compound & case & theory & remark & lower limit of log10 of the uptake rate on Ru(0001) over that on AlN (150 °C) & lower limit of log10 of the uptake rate on Ru(0001) over that on AlN (250 °C) & lower limit of log10 of the uptake rate on Ru(0001) over that on AlN (350 °C) & upper limit of log10 of the uptake rate on Ru(0001) over that on AlN (150 °C) & upper limit of log10 of the uptake rate on Ru(0001) over that on AlN (250 °C) & upper limit of log10 of the uptake rate on Ru(0001) over that on AlN (350 °C) \\
\hline
bare Ru(0001) surface relative to the AlN(0001) surface with NH2 on three quarters of its outermost Al atoms and NH3 on the remainder & initial uptake of (1,3-cyclohexadiene)(p-cymene)ruthenium with no inhibitor, precursor pressure at the surface 10 Pa & transition-state theory on r2SCAN+rVV10 (no better than guessing on published processes) & this method missed its lab check on sticking probabilities; first steps on ideal surfaces, not a film's selectivity; the limits are for a further step that takes 1 s or no time; this approach missed its lab check on selectivity; uptake on AlN is rough; uptake on Ru(0001) may be too high & 21.8 & 18.8 & 16.7 & 25.8 & 24.6 & 23.3 \\